Simulation summary

Compound & Space group & Method & Result \\
\hline
C₁₈F₁₆ & #2 & r²SCAN+rVV10 & m_h* (5° from a) 4.2 mₑ; effective mass of holes in a direction inclined at 6° to [011̄] 33 mₑ \\
KCr₄O₈ & #87 & r²SCAN+U & logarithmic derivative of the magnetic moment with respect to volume 0.55; bulk modulus of elasticity 155 GPa \\
Ba₂BiUSe₆ & #14 & r²SCAN+rVV10 & shortest U–Se distance 2.72 Å; shortest Bi–Se distance 2.87 Å; shortest Ba–Se distance 3.25 Å \\
Ba₄Cu₃SnO₉ & #223 & HSE06 hybrid DFT & calculated smallest direct band-gap energy E_g,dir 2.76 eV; calculated band gap in the presence of spin-orbit coupling 2.32 eV \\
CsLiTlSb & R3m & r²SCAN+rVV10 shifted to the HSE06 gap & zero-frequency electronic refractive index 3.18; electronic part of the relative permittivity (ε_el) 10.1; refractive index n (λ = 589 nm) 3.71; double refraction at long wavelengths 0.242; birefringence at 589 nm 1.086; direct absorption onset at α = 1 μm⁻¹ 1.20 eV \\
Ta₂Ni₉Zn & #123 & r2SCAN meta-GGA & absorption cross section per unit volume of a small sphere in water from 400 to 700 nm 9.1 μm²/μm³; absorption cross section per unit volume of a small sphere in water from 700 to 1350 nm 2.3 μm²/μm³ \\
NaSmTiO₄ & #129 & r2SCAN meta-GGA & density of states effective mass for electrons 2.4 mₑ; N_c at room temperature 9.1e+19 per cm³; energy distance from the lowest conduction band to the next 0.00 eV; effective mass of a hole (m*_h) 5.0 mₑ; hole DOS effective mass 11 mₑ; effective density of states in the valence band at room temperature 8.9e+20 per cm³ \\
Ca13Y6F43 & R3 & r2SCAN meta-GGA & opposite-spin valence band edge below the VBM 6.31 eV; spin splitting between the conduction band edges 0.78 eV \\
Li₂Mg₂NiRhIn₂ & #115 & r2SCAN meta-GGA & unscreened Drude plasma energy 6.29 eV; smallest eigenvalue of the unscreened plasma frequency tensor 6.04 eV; first (lowest) plasmon energy 12.66 eV; plasmonic quality factor −ε_1/ε_2 at 633 nm 0.85; absorptance averaged over the solar spectrum in the opaque limit 31 %; VLT (10 nm film) 43 % \\
Zr3Pd12In & P4/mmm & r2SCAN meta-GGA & (ρλ)_max (worst transport axis) 66.4 ×10⁻¹⁶ Ω m² \\
Ag₂PdBr₄ & #64 & r²SCAN+rVV10 & EFG V_zz (Ag) -3.45 ×10²¹ V/m²; η of the EFG at Ag 0.06 \\
Cs₂UI₂Br₄ & #139 & r²SCAN+U shifted to the HSE06 gap & zero-frequency electronic refractive index 1.81; electronic part of the relative permittivity (ε_el) 3.27; refractive index n (λ = 589 nm) 1.86; double refraction at long wavelengths 0.023; birefringence at 589 nm 0.028; Abbe value 22 \\
Rb₃CrV₂O₈ & #164 & r²SCAN+U & calculated smallest direct band-gap energy E_g,dir 2.95 eV \\
YAuIn & #189 & r2SCAN meta-GGA & unscreened Drude plasma energy 3.41 eV; smallest eigenvalue of the unscreened plasma frequency tensor 1.73 eV; first (lowest) plasmon energy 12.38 eV; absorptance averaged over the solar spectrum in the opaque limit 42 %; VLT (10 nm film) 25 %; spectral width of the indefinite-permittivity range 0.30 eV \\
CuZn₂AlSe₄ & #121 & HSE06 hybrid DFT & calculated VBM–CBM gap 2.24 eV \\
KAgPuBr₆ & #163 & r²SCAN+rVV10 & density of states effective mass for electrons 13 mₑ; N_c at room temperature 1.2e+21 per cm³; CB1–CB2 separation within the CBM spin channel 0.22 eV; effective mass of a hole (m*_h) 9.1 mₑ; hole DOS effective mass 6.6 mₑ; effective density of states in the valence band at room temperature 4.3e+20 per cm³ \\
Y5Sb4Se & I4/mmm & r²SCAN+rVV10 & (ρλ)_max (worst transport axis) 47.8 ×10⁻¹⁶ Ω m² \\
AgIn₆Ga₂ & #12 & r2SCAN meta-GGA & lightness in the CIE L*a*b* color space 94; CIELAB a* 0.00; CIELAB b* 1; C* (CIELAB color) 1 \\
LaPu₂H₈ & #71 & r2SCAN meta-GGA & shortest Pu–H distance 2.30 Å; closest H–H contact distance 2.34 Å; shortest La–H distance 2.36 Å \\
Ba₂MnPoO₆ & #225 & r²SCAN+U & CBM effective mass 0.27 mₑ \\
Rb₂Nd₂ZrSe₆ & #12 & r²SCAN+rVV10 & energy separation ΔE to the next valence band 0.00 eV \\
NaBi₃O₄Cl₂ & #38 & r²SCAN shifted to the HSE06 gap & zero-frequency electronic refractive index 2.15; electronic part of the relative permittivity (ε_el) 4.61; refractive index n (λ = 589 nm) 2.22; double refraction at long wavelengths 0.121; birefringence at 589 nm 0.134; Abbe value 22 \\
Mg₄Zn₃Sb₂O₁₂ & #15 & r2SCAN meta-GGA & shortest Zn–O distance 1.89 Å; shortest Sb–O distance 1.96 Å; shortest Mg–O distance 1.98 Å \\
Co₂Ir & #12 & r2SCAN meta-GGA & average volume per atom 12.2 Å³ per atom \\